First-principles data

formula; symmetry; case; theory; remark; result
interstitial Ni in amorphous AlN; -; charge 0, mean over cells; r²SCAN; a learned potential made the glass; "Bader charge on the nickel (Ni) atom at the migration transition state -0.33 e; total spin moment at the transition state (TS) of the hop 0.0 μ_B; minimum Ni–neighbour separation at the saddle point of the migration path 1.98 Å; elastic strain energy of the glass network at the migration transition state 1.64 eV"
extra Ni atom in organosilicate glass (SiCOH) with CH2 as a quarter of its bridges; -; charge -1, mean over cells' lowest sites; r²SCAN; the glass is a bond-switching model; "Bader charge of Ni 0.35 e; net spin magnetization 1 μ_B"
extra Ni atom in ordinary-density amorphous SiO2 built by bond switching; -; charge +1, mean over cells' lowest sites; r²SCAN; the glass is a bond-switching model; "Bader charge of Ni 0.77 e; net spin magnetization 1 μ_B"
MoP; P-6m2; interstitial nickel diffusion; r²SCAN; -; "Bader charge of Ni in the lowest-energy configuration -0.48 e; magnetic moment of Ni in the lowest-energy state 0 μ_B; defect relaxation volume in the ground state 11.7 Å3; shortest Ni-P distance in the lowest-energy state 2.04 Å; shortest Ni-Mo distance in the lowest-energy state 2.54 Å"
interstitial Ni in amorphous TiSi2O6; -; charge +2, mean over cells; r²SCAN; a learned potential made the glass; "Bader charge on the nickel (Ni) atom at the migration transition state 1.31 e; total spin moment at the transition state (TS) of the hop 2 μ_B; minimum Ni–neighbour separation at the saddle point of the migration path 1.92 Å; elastic strain energy of the glass network at the migration transition state 2.77 eV"
interstitial Ni in amorphous Al3O3N; -; charge 0, mean over cells; r²SCAN; a learned potential made the glass; "Ni Bader charge, initial configuration of migration -0.12 e; net spin moment at the initial site of the migration path 0.0 μ_B; nearest-neighbour distance of Ni in the initial state of migration 1.88 Å; distortion energy of the amorphous matrix in the initial state of migration 1.79 eV"
an extra Ni atom in amorphous GeSe; -; charge -1, mean over cells' lowest sites; r²SCAN; a learned potential made the glass; "Bader charge of Ni 0.11 e; net spin magnetization 1 μ_B"
interstitial Ni in amorphous In2O3; -; charge +3, mean over cells' lowest sites; r²SCAN; a learned potential made the glass; "Bader charge of Ni 1.39 e; net spin magnetization 1 μ_B"
MoSi2; I4/mmm; cleavage along a (001) plane doped with Ni at Mo sites, C11b structure, 2.44 Ni per nm² or 1 per 4 primitive cells of the plane, neutral cell, cut between atomic planes 1.33 Å apart, with Si outermost on both sides, with Ni on the relaxed surface after cleaving; r²SCAN; -; "Bader charge on Ni -0.53 e; shortest Ni-Si interatomic distance 2.246 Å; Ni height above the topmost host atom -1.58 Å"